First-principles data

At the r2SCAN meta-GGA level, rhombohedral YInSe₂ (yttrium indium selenide) (space group R3̄m, No. 166) (remark: without LO-TO splitting) shows a highest-frequency Γ mode without LO–TO splitting of 201 cm^-1.